Computed values

r²SCAN run on BaTaO3 (Pm-3m) finished: bulk modulus K = 196 GPa
r²SCAN run on La3 Ru1 Si1 (#221) finished: bulk modulus K = 59 GPa
SevenNet-l3i5 (machine-learned potential) run on Pb7 S2 Se1 Te4 (#160) finished: bulk modulus K = 42 GPa
r²SCAN run on Ba2 Hg1 N1 Ru1 (#123) finished: bulk modulus K = 61 GPa
GGA-PBEsol run on Hf3VN (Pm-3m) finished: bulk modulus K = 177 GPa
GGA-PBEsol run on Hf5 Mn4 Ru1 (#123) finished: bulk modulus K = 175 GPa
r²SCAN run on Ti6Ga2O (Fm-3m) finished: bulk modulus K = 146 GPa
GGA-PBEsol run on Mn1 O6 Pb1 W1 (#149), in the BaMnWO6 lattice finished: bulk modulus K = 78 GPa